Calculated properties

rSCAN predicts that AlZnMoTi in Pmmm, no. 47 (keeping the TiMoAuAl lattice) has a theoretical band gap of 0.00 eV. PBEsol gives Cd5ZnSe6 in C2, no. 5 a theoretical band gap of 0.00 eV. HSE06 gives ordered Cd0.75Zn0.25Se in R3m, no. 160 (keeping the Cd3ZnS4 lattice) a theoretical band gap of 1.90 eV. HSE06 gives AlZnPdRh in P4mm, no. 99 (external pressure of 12 GPa) a theoretical band gap of 0.00 eV. r2SCANh gives zinc-blende boron monophosphide in F-43m, no. 216 (under +3% shear between [110] and [001]) a theoretical band gap of 1.78 eV. Measurements on unstrained BP (zincblende, F-43m) find a band gap of 2.1 eV (300 K). r2SCAN0 gives Ag2B2SeTe3 in C2, no. 5 (-1.5% (001) biaxial strain) a theoretical band gap of 2.49 eV. PBEsol gives NiPdSi in P4_2/mmc, no. 131 a theoretical band gap of 0.00 eV. r2SCAN+rVV10 predicts that In2Mg in R32, no. 155 has a theoretical band gap of 0.00 eV. LDA predicts that AlIn3Ca in I4mm, no. 107 (external pressure of 2 GPa) has a theoretical band gap of 0.00 eV. GW (G0W0 from HSE06) predicts that ordered ZnS0.5Se0.5 in P6_3mc, no. 186 has a theoretical band gap of 3.16 eV. TASK predicts that ordered Ga0.75Al0.25P in Cm, no. 8 has a theoretical band gap of 1.43 eV. HISS+SOC predicts that ZrO2 in Pnma has a theoretical band gap of 6.70 eV. When ZrO2 (phase not stated) is measured, the band gap is 5.8 eV (indirect). LDA gives PdGeS2Se in C2/m, no. 12 a theoretical band gap of 0.91 eV. SOGGA gives PtMoW2 in P4/mmm, no. 123 a theoretical band gap of 0.00 eV. HSE06 gives Ir3PtGe4 in P4/mmm a theoretical band gap of 0.00 eV. TM gives Nb3CN2 in P-62m, no. 189 a theoretical band gap of 0.00 eV. HSE06 predicts that ZnBeTe2 in P3m1, no. 156 has a theoretical band gap of 2.56 eV. HSE12s gives barium digermanide in P-3m1, no. 164 a theoretical band gap of 0.00 eV. In the lab, BaGe2 (orthorhombic, Pnma) shows a band gap of 1.0 eV. r2SCAN predicts that ordered Ta0.5Nb0.5Mo in C2/m, no. 12 has a theoretical band gap of 0.00 eV. MS-PBEl gives MgCd3S2Se2 in R3m, no. 160 a theoretical band gap of 1.33 eV. v2-sregTM predicts that L21 AlNi2Ta (+0.5% (001) biaxial strain) has a theoretical band gap of 0.00 eV. In the lab, unstrained AlNi2Ta (Heusler, Fm-3m) shows a band gap of 0 eV (a metal, no gap). PBEsol+SOC gives Pt2Mo in Immm, no. 71 (-0.5% [100] uniaxial strain) a theoretical band gap of 0.00 eV. HSE06 predicts that strontium dioxide in C2/c, no. 15 (-1.5% (001) biaxial strain) has a theoretical band gap of 4.99 eV. HSE06 predicts that Ga7As6Sb in R3m, no. 160 has a theoretical band gap of 0.48 eV. HSE06 gives Ti2Al in Immm a theoretical band gap of 0.00 eV. HSE12 predicts that In6Au2AgNi3 in R-3, no. 148 (+4.5% (0001) biaxial strain) has a theoretical band gap of 0.00 eV. RS-DDH gives In4Se3S in R3m (-1% uniaxial strain along [11-20]) a theoretical band gap of 1.37 eV. TPSSh gives Cd2Mg4TeSe5 in P1, no. 1 (uniaxial [001] strain of +2%, laterally clamped) a theoretical band gap of 2.47 eV. HSE12 gives Ta2AlLuO8 in Imm2, no. 44 a theoretical band gap of 4.91 eV. HSE06 gives Pt6Mg2C in Fm-3m, no. 225 (keeping the Mg2Rh6C lattice) a theoretical band gap of 0.00 eV. HSE06 gives Ga6InP7 in R3m, no. 160 (+2% (0001) biaxial strain) a theoretical band gap of 1.80 eV. HSE06 gives CuCdCa in P4/nmm, no. 129 a theoretical band gap of 0.00 eV.